Simulation summary

transition-state theory on HSE06-D3(BJ)//r2SCAN+rVV10 run on amorphous SiO2 with 4.1 OH per nm², Mo(CO)6 adsorbed on a full inhibitor layer of trimethoxy(phenyl)silane (bound by SiPh(OMe)3 + H* → SiC8H11O2* + CH4O; 2.1 per nm²), 1.45 nm² cell, gas at 10 Pa (remark: not checked against measurements; one patch of a glass that a learned potential made; the slab has a lower form; with estimated vibrations) finished: log₁₀ of the equilibrium fractional surface coverage of the undissociated molecule at 250 °C, reactions excluded = -6.7
r2SCAN on r2SCAN+rVV10 geometries run on Si(100)-(2×1) with the dangling bond of every dimer atom saturated by one Cl, Xe atom (no bond to the surface) of reacted XeF2 (split into Xe (with no bond to the surface) and 2 × F (on Si)), θ = 0.85 nm⁻² (remark: other products may be lower) finished: Q_Bader of Xe (ground state) = 0.01 e, Xe Bader charge (core-hole state, incl. hole charge) = 0.98 e, extra electrons in the adsorbate's Bader volumes with the core hole relative to the ground state (overestimate of charge transfer) = 0.04
rev-vdW-DF2//r2SCAN+rVV10 run on otherwise H-covered Si(001)-2×1, reaction SiH3Cl(g) → SiH3* + Cl* (dissociative adsorption) at the two atoms of one dimer (bare Ge and bare Ge), 2.36 nm² cell (remark: r2SCAN+rVV10 missed its lab check on barriers) finished: forward reaction barrier from the adsorbed state = 0.44 eV, transition-state energy relative to the separated reactants = 0.04 eV, Ea,rev = 1.51 eV, energetic span of the reaction path (largest rise from any state to a later one) = 0.44 eV
transition-state theory on ωB97M-V//r2SCAN+rVV10 run on β-ZrF4 (100) surface, ligand transfer F* + AlCl(CH3)2 → Cl* + AlF(CH3)2, which hands Cl to a top Zr atom (originally bonded to 6 F; already with 1 Cl in place of as many F), 1.54 nm² surface cell (remark: r2SCAN+rVV10 missed its lab check on barriers; a higher saddle may lie on the way; a lower path may exist; the products lie above the transition state) finished: base-10 logarithm of the forward rate constant in s⁻¹ at 150 °C, with the adsorbed state as the initial state = 5.3, base-10 logarithm of the forward rate constant in s⁻¹ at 250 °C, with the adsorbed state as the initial state = 6.6, base-10 logarithm of the forward rate constant in s⁻¹ at 350 °C, with the adsorbed state as the initial state = 7.5
TASK run on V_O defect in the interface region of a-Al2O3 on a-InGaZnO4, mixed Al/Ga coordination (2 Al, 1 Ga), 1.2 Å inside a-Al2O3 from interface 1 (remark: one site in one model; includes a wider rearrangement of the stack; not converged with the cell's size; a lower structure may be missing; the same calculation in HSE06 missed its lab check) finished: effective correlation energy U for defect charge q = +1 = -1.39 eV
HSE06 on r2SCAN+rVV10 geometries run on Ca-Si co-doped wurtzite AlN with 16.7% Ca and 16.7% Si on the cation sites, (0001) film, in-plane biaxial strain -1%, a single quasi-random Al32Ca8Si8N48 configuration (remark: this method missed its lab check) finished: computed band gap Eg (counting any defect levels) = 3.75 eV
binary-encounter-Bethe (BEB) theory on Hartree-Fock orbitals with an ωB97M-V threshold run on gaseous SnCl2(C2H4), name: dichloro(ethylene)tin (remark: not checked against measurements) finished: maximum total EI cross section = 15.3 Å², electron kinetic energy at the ionisation cross-section peak (E_peak) = 66 eV
DFT-PBEsol run on polar orthorhombic (Pca21) ZrO2, (111) film, +2% biaxial strain, single domain, axis 1 = long axis, axis 3 ∥ P (fluorite reference) (remark: not checked against measurements) finished: second-order elastic constant C44 = 76 GPa, second-order elastic constant C55 = 65 GPa, second-order elastic constant C66 = 103 GPa
HSE06 ΔSCF on r2SCAN geometries run on amorphous In-Ga-Zn-O (In:Ga:Zn = 5:1:6), O atom (of those within 4 Å) whose 1s level changes most at an O vacancy holding one H (charge -1; with two electrons trapped on metals) (remark: not checked against measurements; a learned potential made the glass; without the cell's charged background, about 0.2 eV higher per unit of positive charge; most sites may ionize in a larger cell; some sites aren't minima in HSE06; some sites include a lasting rearrangement of the glass; most sites are probably less stable than at charge +1) finished: O 1s core-level shift (CLS) averaged over 12 sites and referenced to the mean O binding energy in the defect-free film = -0.32 eV, O 1s BE shift vs. the defect-free film's O mean (lowest of 12 sites) = -1.51 eV, O 1s core-level binding energy shift relative to the O average in the defect-free film (maximum over 12 sites) = 0.53 eV
DD-r2SCAN run on HfZrO4 (Pc), Mg on Hf's site, net spin 1 μB at charge -1 and 0 μB at charge -2 (remark: one charge is never the lowest (negative U); the host also self-traps holes; from an extrapolated curve; such barriers missed their lab check, and real ones can be far lower) finished: classical thermal barrier for hole capture from the 1D configuration-coordinate model, starting charge state -2 = 0.01 eV, Marcus barrier for hole capture in charge state -2 = 0.00 eV
DFT (LDA) run on Pca21-phase Hf0.5Zr0.5O2 with magnesium on 3.12% of its cation sites, 1.56% of its O sites vacant to compensate and a further 3.12% vacant without compensation, zero stress, single Zr16Hf15MgO61 SQS, single domain, axis 1 ∥ long axis, axis 3 ∥ P (fluorite reference) (remark: not checked against measurements) finished: e33 = -1.54 C m⁻², e31 = -0.58 C m⁻², e32 = -1.17 C m⁻², e15 = 0.04 C m⁻², e24 = 0.92 C m⁻²
DD-r2SCAN run on sapphire (Al2O3), Fe incorporated on the Al sublattice, spin-polarized, total moment 3 μB at charge state +2 and 2 μB at charge state +1 finished: trap level Et − Ev (2+/+) = 1.31 eV, trap depth Ec − Et (2+/+) = 8.83 eV
PBE0-D3(BJ)//ωB97X-D3(BJ) run on gas-phase negative ion formation via e⁻ + YCl3(OH2) → YCl2(OH2) + Cl⁻ (remark: not checked against measurements) finished: thermodynamic threshold (T = 0 K) = 2.00 eV
r2SCAN+rVV10 run on free-standing pristine monolayer 1H-WSe2, at 6% biaxial tension finished: highest occupied level relative to vacuum = -5.33 eV, energy of the lowest unoccupied state referenced to the vacuum level = -4.56 eV
LAK on r2SCAN geometries run on indium gallium oxide (amorphous, 1 In per 5 Ga), O atom (bonded to 1 In and 3 Ga; 2.67 Å from the defect) at an O vacancy holding one H (charge -1; as H on metal; the missing O was bonded to 1 In and 2 Ga; nearest metals Ga at 1.9 Å, In at 2.0 Å, Ga at 2.4 Å, Ga at 3.4 Å and Ga at 3.6 Å) (remark: such values missed their lab check; a learned potential made the glass; metals trap two of the electrons, and in HSE06 such forms are almost never as stable as charge +1; the sign means little, as η is near 1) finished: ¹⁷O quadrupole coupling constant (C_Q) = 2.78 MHz
DFT-HSE06 run on β-Si3N4 (P63/m), interstitial Au, charge -2, spin 1/2, about Cs symmetry, nucleus: N with 3 Si at 1.69 to 1.82 Å, 1.82 Å from the atom with the most spin, mean of 2 alike (remark: this charge is never the stable one) finished: ¹⁴N principal hyperfine coupling constant (smallest in magnitude) = 23.9 MHz, nitrogen-14 hyperfine interaction tensor eigenvalue with the middle absolute value = 24.4 MHz, ¹⁴N hyperfine A-tensor eigenvalue with the largest absolute value = 29.5 MHz, part of the ¹⁴N hyperfine constant a_iso due to core-electron spin polarization = -0.93 MHz